Simulation summary

Formula, Case, Functional, Remark, Result
HexSH adsorbed on α-cristobalite SiO2(101) with 2.4 OSiMe3 and 2.4 OH per nm², "intact molecule, surface coverage 0.61 nm^-2", r²SCAN+rVV10, one of several forms of this termination, adsorbate net charge from Bader analysis 0.04 e; ΔE_vac on adsorption -0.25 eV
"acetic acid adsorbed on Si(111), with one CH3 on each top Si atom", "coverage 0.87 per nm², intact", r²SCAN+rVV10, -, adsorbate net charge from Bader analysis -0.01 e; ΔE_vac on adsorption -0.10 eV
CO adsorbed on Rh(111) precovered with 4.0 CO per nm², 1.01 nm² cell, rev-vdW-DF2, -, q_ads (Bader) -0.24 e; change in surface work function after adsorption 0.17 eV; highest-frequency harmonic mode of the adsorbate 1800 cm-1
CHCHCHCHCHCH adsorbed on the Mo (110) facet, -, rev-vdW-DF2, -, q_ads (Bader) -2.06 e; ΔΦ upon adsorption (1 adsorbate per 1.12 nm²) -0.63 eV; highest-frequency harmonic mode of the adsorbate 3029 cm-1
CCHC(C)CHC adsorbed on the Ru (10-11) facet, -, rev-vdW-DF2, -, q_ads (Bader) -1.62 e; ΔΦ upon adsorption (1 adsorbate per 0.93 nm²) -0.42 eV; highest-frequency harmonic mode of the adsorbate 3032 cm-1
CH3CHCH3* on Al-terminated Al3Ti(110), -, rev-vdW-DF2, -, q_ads (Bader) -0.70 e; ΔΦ upon adsorption (1 adsorbate per 1.4 nm²) 0.04 eV; highest-frequency harmonic mode of the adsorbate 2966 cm-1
CF3COOH on the clean Ta-terminated (0001) surface of θ-TaN, "intact molecule, surface coverage 1.12 nm^-2", r²SCAN+rVV10, "the surface is metastable, as it has a lower form; at best metastable, as a reacted form is lower in r2SCAN+rVV10", adsorbate net charge from Bader analysis -1.27 e; Φ(with adsorbate) − Φ(without adsorbate) -0.39 eV
Al(N(CH3)2)3 adsorbed on Al/Rh-terminated RhAl(110) precovered with 12.4 F per nm², periodic surface cell of 1.77 square nanometres, rev-vdW-DF2, "the surface itself rearranges; the layer rearranges into a higher form than its reference, and a lower one may exist; an adsorbed state may be short-lived; the layer has a lower arrangement that the search missed; may include a further rebuilding of the surface", q_ads (Bader) 0.16 e; change in surface work function after adsorption -1.59 eV; highest-frequency harmonic mode of the adsorbate 3094 cm-1